First-principles data

Crystal  System  Theory  Remark  Result
amorphous Si3N4 with 4.3×10¹⁴ cm⁻² NH2 and 4.3×10¹⁴ cm⁻² NH  reaction N-H* + HfCl4 → N-HfCl3* + HCl at a full inhibitor layer of methanesulfonic acid (bound by MeSO3H + NH2* → CH3SO3* + NH3; 3.4 per nm²), 1.16 nm² slab cell, gas phase at 10 Pa  transition-state theory on ωB97M-V//r²SCAN+rVV10  not checked against measurements; its edge-sharing tetrahedra may be unusually reactive; one patch of a glass that a learned potential made; the slab has a lower form; with estimated vibrations  log10[k(250 °C)/s⁻¹] for the adsorbed precursor state reacting -8.0
a-HfO2 slab with 6.7 surface OH per nm²  reaction O-H* + Hf(MeCp)2Me(OMe) → O-Hf(MeCp)2(OMe)* + CH4 (Hf(MeCp)2Me(OMe) = methoxo(methyl)bis(methylcyclopentadienyl)hafnium) at a full inhibitor layer of acetic acid (bound by AcOH + OH* → C2H3O2* + H2O; 6.7 per nm²), less one molecule per cell,, 1.19 nm² slab cell, gas phase at 10 Pa  transition-state theory on ωB97M-V//r²SCAN+rVV10  not checked against measurements; a lower path may exist; a spectator ligand has slipped on or left its metal; a surface atom is drawn up, over an unknown barrier; an unconfirmed saddle; one patch of a glass that a learned potential made; with estimated vibrations  log10[k(250 °C)/s⁻¹] for the adsorbed precursor state reacting -7.2
clean (111) surface of copper  reaction Ru(EtCp)2 → Ru(EtCp)* + EtCp* (Ru(EtCp)2 = bis(ethylcyclopentadienyl)ruthenium) at a full inhibitor layer of butylamine (bound by BuNH2 → C4H10N* + ½ H2; 6.1 per nm²), 1.48 nm² slab cell, gas phase at 10 Pa  transition-state theory on rev-vdW-DF2//r²SCAN+rVV10  not checked against measurements; a surface atom is drawn up, over an unknown barrier; from a constrained structure, not a true saddle; its electronic state is in doubt; with estimated vibrations  log10[k(250 °C)/s⁻¹] for the adsorbed precursor state reacting -26.8
methylated a-SiO2 representing SiOCH, with surface densities of 2.8 nm⁻² for Si-CH3 and 1.4 nm⁻² for OH  reaction Hacac → acac* + H* (by O-H scission, opening one of the surface's Si-O bonds; Hacac = acetylacetone (enol)), 1.45 nm² slab cell, gas phase at 10 Pa  transition-state theory on optB88-vdW//r²SCAN+rVV10  r2SCAN+rVV10 missed its lab check on sticking probabilities; a lower path may exist; one patch of a glass that a learned potential made; the slab may have a lower form; with estimated vibrations  log10[k(250 °C)/s⁻¹] for the adsorbed precursor state reacting -4.7
a-Al2O3 slab with 7.2 surface OH per nm²  reaction O-H* + Ru(tmm)(CO)3 → O-Ru(CO)3(tmm·H)* (Ru(tmm)(CO)3 = tricarbonyl(trimethylenemethane)ruthenium) at a full inhibitor layer of acetic acid (bound by AcOH + OH* → C2H3O2* + H2O; 5.4 per nm²), 1.11 nm² slab cell, gas phase at 10 Pa  transition-state theory on HSE06-D3(BJ)//r²SCAN+rVV10  not checked against measurements; a surface atom is drawn up, over an unknown barrier; from a constrained structure, not a true saddle; one patch of a glass that a learned potential made; the reference layer relaxed to a lower form; the slab has a lower form; with estimated vibrations  log10[k(250 °C)/s⁻¹] for the adsorbed precursor state reacting -27.8
clean (0001) surface of ruthenium  reaction [C4H9S]* + Ru(tmm)(CO)3 → [C4H9S]Ru(tmm)(CO)2* + CO (Ru(tmm)(CO)3 = tricarbonyl(trimethylenemethane)ruthenium) at a full inhibitor layer of butanethiol (bound by BuSH → C4H9S* + ½ H2; 5.7 per nm²), 1.57 nm² slab cell, gas phase at 10 Pa  transition-state theory on rev-vdW-DF2//r²SCAN+rVV10  not checked against measurements; from a constrained structure, not a true saddle; with estimated vibrations  log10[k(250 °C)/s⁻¹] for the adsorbed precursor state reacting -52.6
bare W(110)  reaction WCl5 → WCl4* + Cl* at a full inhibitor layer of acetic acid (bound by AcOH → C2H3O2* + ½ H2; 7.4 per nm²), 1.48 nm² cell, gas at 10 Pa  transition-state theory on rev-vdW-DF2//r²SCAN+rVV10  not checked against measurements; from a constrained structure, not a true saddle; the adsorbed precursor is ionized, so this holds only at about one per cell; with estimated vibrations  log10[k(400 °C)/s⁻¹] for the adsorbed precursor state reacting -28.3